1. Fe3O4 (space group Imma), start: HSE06: DFT (HSE06) band gap of the HSE06 run from which G0W0 starts 0.85 eV